DD-RSH-CAM gives Cr on Al's site in ScAl7N8 (Cm) (an ordered alloy, on the 2a site with 4 N neighbours at a mean 1.91 Å) (remark: a charge may not be stable; this method missed its lab check) a highest stable defect charge state of 2 e.
r2SCAN with HSE06 band edges predicts that C_i in monoclinic HfO2 (remark: a further charge may be stable; a lower state may be missing) has a highest stable defect charge state of 4 e and a lowest stable charge state of 0.00 e.
hybrid DFT (HSE06) predicts that P_i in monoclinic ZrO2 (remark: a lower state may be missing; this method missed its lab check) has a highest stable defect charge state of 5 e and a lowest stable charge state of -3 e.
hybrid DFT (HSE06) predicts that N_i in cubic CaF2 (remark: a lower state may be missing; a further charge may be stable; the carriers may be the host's own; a charge may not be stable; this method missed its lab check) has a highest stable defect charge state of 3 e.